First-principles data

Task: estimate the DD-r2SCAN result for Mg on Ga's site next to Si on Ga's site in β-Ga2O3 [C2/m] (in its lowest form at each charge) (remark: not checked against measurements).
Answer: relaxation volume (charge 0) -1.7 Å³, slope of the formation energy with tensile biaxial strain in the (001) plane (charge 0) 10 meV/% and slope of the formation energy with tensile strain under uniaxial stress along [100] (charge 0) -9 meV/%

Task: estimate the DD-r2SCAN result for F_O-La_Hf in HfZrO4 [Pc] (ordered alloy, lowest-energy configuration for each charge state) (remark: not checked against measurements).
Answer: relaxation volume (charge 0) 13.7 Å³, slope of the formation energy with tensile biaxial strain in the (001) plane (charge 0) -264 meV/% and slope of the formation energy with tensile strain under uniaxial stress along [100] (charge 0) -71 meV/%

Task: estimate the r2SCAN result for vacancy-mediated Hf self-diffusion in HfC [Fm-3m] (matrix self-diffusion).
Answer: relaxation volume (in the lowest state) 1.9 Å³ and relaxation volume (at the transition state) 5.8 Å³

Task: estimate the DD-r2SCAN result for the point defect Os_Ga in zinc blende GaAs (global-minimum configuration found for each charge state).
Answer: relaxation volume (charge 0) -2.1 Å³, slope of the formation energy with tensile biaxial strain in the (001) plane (charge 0, minimum over orientations) -23 meV/%, slope of the formation energy with tensile biaxial strain in the (001) plane (charge 0, maximum over orientations) 29 meV/%, slope of the formation energy with tensile strain under uniaxial stress along [110] (charge 0, minimum over orientations) -42 meV/% and slope of the formation energy with tensile strain under uniaxial stress along [110] (charge 0, maximum over orientations) 19 meV/%

Task: estimate the r2SCAN result for B migration by the interstitial mechanism in Zr [P63/mmc] (at the highest saddle for diffusion within the (001) plane, B next to 6 Zr) (remark: rough, from a coarse k-mesh).
Answer: relaxation volume 8.1 Å³

Q: What does r2SCAN give for C_Si-v_Si in 4H-SiC [P6_3mc] (global-minimum configuration found for each charge state) (remark: the spin is unsure; not checked against measurements)?
A: The relaxation volume (charge -2, Fermi level at the valence band top) is -6.0 Å³, the relaxation volume (charge -2, Fermi level at the conduction band bottom) is -6.8 Å³, the slope of the formation energy with tensile biaxial strain in the (001) plane (charge -2, Fermi level at the valence band top) is 269 meV/%, the slope of the formation energy with tensile strain under uniaxial stress along [100] (charge -2, Fermi level at the valence band top, minimum over orientations) is 103 meV/% and the slope of the formation energy with tensile strain under uniaxial stress along [100] (charge -2, Fermi level at the valence band top, maximum over orientations) is 116 meV/%.

Task: estimate the PBEsol result for the point defect Pt_i in hexagonal La2O3 [P-3m1] (in the lowest-energy configuration along its migration path) (remark: a rival form or path lies close; not checked against measurements).
Answer: relaxation volume (charge 0) 27.3 Å³

Task: estimate the DD-r2SCAN result for Hf_Al-Si_Al in corundum (Al2O3) (global-minimum configuration found for each charge state) (remark: not checked against measurements).
Answer: relaxation volume (charge -2, Fermi level at the valence band top) 25.8 Å³, relaxation volume (charge -2, Fermi level at the conduction band bottom) 9.7 Å³, slope of the formation energy with tensile biaxial strain in the (001) plane (charge -2, Fermi level at the valence band top) -1121 meV/% and slope of the formation energy with tensile strain under uniaxial stress along [100] (charge -2, Fermi level at the valence band top) -395 meV/%

Task: estimate the r2SCAN result for B_Al-Y_Al in wurtzite AlN (global-minimum configuration found for each charge state) (remark: not checked against measurements).
Answer: relaxation volume (charge 0) 5.9 Å³, slope of the formation energy with tensile biaxial strain in the (001) plane (charge 0) -252 meV/%, slope of the formation energy with tensile strain under uniaxial stress along [100] (charge 0, minimum over orientations) -139 meV/% and slope of the formation energy with tensile strain under uniaxial stress along [100] (charge 0, maximum over orientations) 7 meV/%

Task: estimate the r2SCAN result for Si_Hf-Ta_Hf in monoclinic HfO2 (global-minimum configuration found for each charge state) (remark: not checked against measurements).
Answer: relaxation volume (charge 0) 0.0 Å³

Q: What does r2SCAN give for Ga_Si-Te_Si in diamond cubic Si [Fd-3m] (global-minimum configuration found for each charge state)?
A: The relaxation volume (charge 0) is 14.3 Å³, the slope of the formation energy with tensile biaxial strain in the (001) plane (charge 0) is -109 meV/%, the slope of the formation energy with tensile strain under uniaxial stress along [110] (charge 0, minimum over orientations) is -66 meV/% and the slope of the formation energy with tensile strain under uniaxial stress along [110] (charge 0, maximum over orientations) is -37 meV/%.

Task: estimate the r2SCAN result for Mn on Ga's site next to interstitial H in wurtzite GaN [P63mc] (in its lowest form at each charge) (remark: not checked against measurements).
Answer: relaxation volume (charge +1, Fermi level at the valence band top) 7.4 Å³, relaxation volume (charge +1, Fermi level at the conduction band bottom) 13.2 Å³, slope of the formation energy with tensile biaxial strain in the (001) plane (charge +1, Fermi level at the valence band top) -128 meV/%, slope of the formation energy with tensile strain under uniaxial stress along [100] (charge +1, Fermi level at the valence band top, minimum over orientations) -89 meV/% and slope of the formation energy with tensile strain under uniaxial stress along [100] (charge +1, Fermi level at the valence band top, maximum over orientations) -21 meV/%